Calculated properties

Q: What does DFT (PBEsol) give for CrH3 (space group Pm-3m)?
A: The density of states within about 0.2 eV of the Fermi level is 0.393 states/eV per atom, the mean Fermi velocity is 4.049 10⁵ m/s, the spin polarisation near the Fermi level is 35.35 % and the largest spin moment on one atom is 1.581 μB.

Q: What does DFT (r2SCAN) give for AuCu₂Hf₃Zn₃ (space group P6̄2m)?
A: The density of states within about 0.2 eV of the Fermi level is 0.540 states/eV per atom.